At the HSE06 hybrid DFT level, V_O with 2 added F near the a-HfO2/a-InGa3Zn2O8 interface (5.8 Å into the a-HfO2 from interface 1) (remark: one site in one model; shallow levels aren't counted) shows a stable charge across the gap of amorphous InGa3Zn2O8 of 0.00 e.